Simulation summary

* previously adsorbate-free (111) face of Cu2O loaded with 0.8 HBr per square nanometer, A = 1.24 nm² per surface cell: r2SCAN+rVV10 (remark: a rebuilt layer, which a real surface needn't reach; from a provisional projection; its electronic state is in doubt) bond-averaged H-O ICOHP for added H atoms with O coordination number 1 -9.34 eV, ICOBI-derived mean bond order of H–O bonds formed by added H having 1 O in the first coordination shell 0.80
* hydroxylated m-ZrO2(001) (7.5 bridging OH/nm²) after adsorption of 5.6 HF/nm², A = 1.07 nm² per surface cell: r2SCAN+rVV10 (remark: a lower structure may exist; a rebuilt layer, which a real surface needn't reach; from a provisional projection) bond-averaged H-O ICOHP for added H atoms with O coordination number 1 -9.26 eV, ICOBI-derived mean bond order of H–O bonds formed by added H having 1 O in the first coordination shell 0.74
* tetragonal SrTiO3(001) with SrO termination, initially bare, after uptake of 7.4 HCl/nm², A = 1.21 nm² per surface cell: r2SCAN+rVV10 (remark: a rebuilt layer, which a real surface needn't reach; from a provisional projection) bond-averaged H-O ICOHP for added H atoms with O coordination number 1 -9.39 eV, ICOBI-derived mean bond order of H–O bonds formed by added H having 1 O in the first coordination shell 0.77
* α-quartz SiO2(10-10) with 7.6 vicinal silanols per nm², after adsorbing 6.1 HF per nm², A = 1.31 nm² per surface cell: r2SCAN+rVV10 (remark: from a provisional projection) bond-averaged H-O ICOHP for added H atoms with O coordination number 1 -8.77 eV, ICOBI-derived mean bond order of H–O bonds formed by added H having 1 O in the first coordination shell 0.70